Simulation summary

At the r2SCAN ΔSCF on r2SCAN+rVV10 geometries level, a C atom (bonded to 3 H and N; one of 6 alike) of intact adsorbed HfCp(NMe2)3 on (001)-oriented monoclinic HfO2 after surface hydroxylation (7.6 × 10¹⁴ OH/cm² in bridging sites) (coverage 0.95 per nm²) (remark: its lab check passed, but had no case like this; partly dissociated, with a bond stretched by over 18%; at best metastable, as a reacted form is lower) shows a C 1s binding energy (referenced to the vacuum level of the adsorbate-free surface, calibrated to one measured line) of 290.21 eV. According to harmonic transition-state theory on rev-vdW-DF2, the reaction Mo(CH2CHCH2)Cp(CO)2* → MoCp(CO)2* + CH2CHCH2* on Mo(321) precovered with 1.8 CH2CHCH2 per nm² (1.67 nm² cell) (remark: this method missed its lab check on clean surfaces' barriers; the barrier may be far too high, as the path may not begin at the reactant's lowest pose; the layer rearranges into a higher form than its reference, and a lower one may exist; the search may have missed a lower arrangement of the layer; the saddle is mainly another motion than the bond's breaking; may be too fast, as any rise to the separated fragments isn't counted) has a log10(reaction probability per collision from the gas) at 300 °C, site blocking by the layer ignored of 0.0. At the PBEsol ΔSCF on r2SCAN+rVV10 geometries level, a surface Co atom (bonded to 9 Co, and to C of the adsorbate; 0.1 Å above the adsorbate-free surface's top heavy atom; one of 5 alike) beside the adsorbed product of the step ZnEt* → Zn* + Et* (earlier: ZnEt2 dissociates at its bond to Et) on bare (0001)-oriented cobalt surface (coverage 1.19 per nm²) (remark: its lab check passed, but had no case like this; its calibration, in a metal, may not carry over; the product may have lower forms; about the mean of a spin-split line) shows a Co 2p3/2 core-level binding energy relative to EF (calibrated against one experimental peak) of 778.19 eV. According to rev-vdW-DF2//r2SCAN+rVV10, the reaction SbH3(g) → SbH2* + H* (dissociative adsorption) at the two atoms of one dimer (bare As and bare As) on clean GaAs(001)-c(4×4)β (the dimer is the middle one of its block, 1.28 nm² cell) (remark: r2SCAN+rVV10 missed its lab check on barriers) has an activation barrier from the adsorbed state of 1.25 eV, a ΔE‡ measured from the infinitely separated reactants of 0.97 eV and an overall energy barrier (largest rise from any state to a later one) of 1.25 eV.